r²SCAN+rVV10 with HSE06 band edges predicts that rock-salt magnesium oxide (100) deposited on cubic MgRh2O4(110), coincidence cell 2 has a valence offset (film less substrate) of -0.780 eV and a conduction offset (film less substrate) of 2.80 eV.

r²SCAN+rVV10 with HSE06 band edges predicts that cubic sodium fluoride (100) deposited on tetragonal potassium tetrachloroplatinate (001) has a valence offset (film less substrate) of -2.92 eV and a conduction offset (film less substrate) of 2.84 eV.

r²SCAN+rVV10 with HSE06 band edges predicts that rhombohedral bismuth triiodide (0001) deposited on wurtz-kesterite Ag2ZnSiS4(010) has a valence offset (film less substrate) of -0.304 eV and a conduction offset (film less substrate) of -1.28 eV.

r²SCAN+rVV10 with HSE06 band edges gives cubic carbon(110) deposited on monoclinic arsenic triselenide (010) a valence offset (film less substrate) of -0.626 eV and a conduction offset (film less substrate) of 2.71 eV.